First-principles data

* rhombohedral BaMg2Ag4Zn (11-20) (space group R-3m, no. 166), 6.9 Å thick film: PBEsol WF 3.40 eV
* CsScS2 (space group R-3m), neutral Sc interstitial, 28-atom cell: PBEsol (remark: doubtful: the moment doesn't fit the electron count, so bands are partly filled on this k-mesh) calculated widest DOS gap near the Fermi level EF 1.779 eV, calculated energy of the lowest unoccupied state relative to the highest occupied state 0.000 eV
* tetragonal CaRhAl5 (space group P4/mmm, no. 123), zirconium incorporated on the calcium sublattice, 1 of 4 replaced: r²SCAN+SOC density of states within about 0.4 eV of the Fermi energy 0.280 states/eV per atom
* orthorhombic BaMgAuGa2 (100) (space group Imm2, no. 44), 4.5 Å thick film: HISS+SOC density of states within about 0.2 eV of the Fermi energy 0.363 states/eV per atom
* trigonal Hf4SnSe8Te2 (space group P3m1, no. 156): HSE06+D3(BJ) density of states within about 0.4 eV of the Fermi energy 0.093 states/eV per atom
* CaLa2Ag3Au3 (space group P-62m): PBEsol E_form -0.51 eV/atom
* rhombohedral potassium hexafluorophosphate (space group R-3, no. 148), oxygen incorporated on the fluorine sublattice, dopant: O, 16.7%: PBEsol net magnetic moment of the simulation cell (spin only) 1 Bohr magnetons, highest spin moment of any atom 0.695 Bohr magnetons
* monoclinic AgCu7 (space group P2/m, no. 10), neutral silver monovacancy, in the copper-rich limit, using a cell of 32 atoms: r2SCAN defect formation energy 0.98 eV
* tetragonal Ir3PtGa4 (space group P4/mmm, no. 123): MACE-MPA-0 (machine-learned potential) (remark: without LO-TO splitting) top zone-centre optical mode 216 1/cm
* Ni2H (space group P-3m1), neutral H vacancy, 27-atom cell, Ni-rich: LDA (remark: doubtful: it includes the strain energy of another functional's geometry) defect formation energy 0.35 eV
* IrRh3Cu3 (space group P63/m), (0001) surface, 6.5 Å film: r²SCAN+SOC density of states within about 0.2 eV of the Fermi energy 1.070 states/eV per atom
* CaZnAs (space group C2/m), (110) surface, 11.6 Å film: HISS calculated Eg (direct) 0.819 eV
* monoclinic Ti2TaMo6 (001) (space group C2/m, no. 12), 8.2 Å thick film: HISS WF 3.74 eV
* cubic Ti3Ga2N (space group P4132, no. 213), neutral gallium monovacancy, 24-atom supercell: LDA density of states within about 0.4 eV of the Fermi energy 0.854 states/eV per atom
* tetragonal BaRuIrGe2 (100) (space group I-4m2, no. 119), 12.8 Å thick film: HSE06 (remark: doubtful: it includes the strain energy of another functional's geometry) surface energy per unit area 1.47 J/m²
* triclinic copper tungstate (100), 9.3 Å thick film: PBEsol (remark: not the ground state; doubtful) surface energy per unit area 2.81 J/m²